{"compound": "monoclinic ordered MoOBr0.5Cl2.5", "space_group": "Cm, No. 8", "system": "double counting: following, bands: pbesol, kelvin: 600", "method": "PBEsol+DMFT at 600 K", "magnetic-ion contribution to the states at the poorer edge of that gap [%]": 48}